DFT (PBEsol) run on W substituting for Si at the coincidence interface of tetragonal WSi2(110) with Si-terminated 3C-SiC(111), one antisite atom per 0.71 nm², matched at 4:9 surface cells, rotated by 0.2°, SiC strained by -1.7% and -2.5% (remark: not checked against measurements; an idealized interface, with no sites tried inside the SiC) finished: minimum segregation energy over all sites, relative to a substitutional site in bulk WSi2 (negative if bound) = -3.30 eV
r2SCAN meta-GGA run on W-site Ru at the symmetric tilt grain boundary with (112) boundary plane and [1-10] tilt axis in C11b WSi2, substituting on the most compressed W site, one solute atom per 0.82 nm² (remark: not checked against measurements) finished: segregation energy E_seg (zero: solute substituting in bulk WSi2, negative: bound) = -0.47 eV
DFT (PBEsol) run on S substituting for W at the coincidence interface of tetragonal WSi2(110) with N-terminated TiN(111), one solute atom per 0.71 nm², matched at 4:9 surface cells, rotated by 0.2°, TiN strained by 1.2% and 0.4% (remark: not checked against measurements; an idealized interface, with no sites tried inside the TiN; the solute relaxes over 1 Å off that site) finished: minimum segregation energy over all sites, relative to a substitutional site in bulk WSi2 (negative if bound) = -3.76 eV